{"compound": "CuInTeS", "space_group": "Cc", "method": "PBEsol+U", "calculated band gap [eV]": 0.33}
{"compound": "RhPt₅Pd₄", "space_group": "P4/mmm", "system": "(110) face, film thickness 5.8 Å", "method": "vdW-DF-C09", "calculated band gap [eV]": 0.00}
{"compound": "Au₄Cu₄Ge", "space_group": "I4/mmm", "method": "GGA-PBEsol", "calculated band gap [eV]": 0.00}
{"compound": "Ca2C3", "space_group": "Pnnm", "method": "HSE06 hybrid DFT", "calculated band gap [eV]": 2.32}
{"compound": "KAg₂PSe₄", "space_group": "I4̄2m", "system": "(100) face, film thickness 3.4 Å", "method": "HSE06 hybrid DFT", "calculated band gap [eV]": 2.83}
{"compound": "RbMoTeO6", "space_group": "P312", "method": "PBEsol+DMFT", "calculated band gap [eV]": 0.00}
{"compound": "BiSb3S8", "space_group": "Cm", "method": "HSE06+D3", "calculated band gap [eV]": 1.73}
{"compound": "Y₆N₅F", "space_group": "C2/m", "system": "(010) face, film thickness 10.3 Å", "method": "r2SCAN meta-GGA", "calculated band gap [eV]": 0.00}